First-principles data

Q: What does DFT-r2SCAN give for SnMgCa3 (Cmcm, No. 63)?
A: The occupation n_5s per Sn atom is 1.7, the centroid of the occupied Sn 5s PDOS (E_F = 0) is -7.39 eV, the occupation n_5p per Sn atom is 4.5 and the centroid of the occupied Sn 5p PDOS (E_F = 0) is -1.94 eV.